Simulation summary

## Pb<sub>7</sub>ZnTi<sub>8</sub>O<sub>24</sub> (No. 221), gap: HSE06, wavelength: 589, thickness: 500
r2SCAN with spin-orbit coupling, by independent particles and with the shift to HSE06's gap results
spread of the onset of absorption between polarisations with spin-orbit coupling: 0.00 eV
absorption coefficient at 589 nm with spin-orbit coupling: 0 per μm
limiting solar efficiency of a film 500 nm thick with spin-orbit coupling: 3.8 %
electronic permittivity by independent particles with spin-orbit coupling: 7.05